Calculated properties

With HSE06, we obtain for TaO(AsO4) (space group P4/n) a calculated bandgap of 5.29 eV.

With r²SCAN, we obtain for Zn-doped GaSb (10^18.77 cm⁻³) grown at 520 °C with an anion share of 0.5 a base-10 logarithm of the hole concentration per cm³ of 18.80, a log10 dopant solubility [cm^-3] of 20.61 and a supersaturation (μ − μ_sat) of -0.761 eV.

With r²SCAN+rVV10, we obtain for the (0001) Mg2Zr3 surface (space group P-3m1) a WF of 4.20 eV.

Calculations on CaCu2Be3 (space group P6/mmm) with PBEsol yield an E_form of -0.01 eV/atom.

With PBEsol, we obtain for HfO2: monoclinic HfO2 with 2 N and 1 O added, structure 61abc1 an energy relative to the initial configuration of -4.07 eV.

With r2SCAN, we obtain for Y2Ni2I (space group P63/mmc) a density ρ of 6.05 g cm⁻³, an energy relative to competing phases of 12 meV atom⁻¹, a cohesive energy of the solid of 4.48 eV/atom and a density of states at the Fermi level of 0.82 per eV per atom.

Calculations on BaGeSi3O9 (space group P63) with r2SCAN yield an E_form of -2.83 eV/atom.

Calculations on Ba2SiSe4 (space group P21/m) with HSE06 yield a calculated bandgap of 3.28 eV.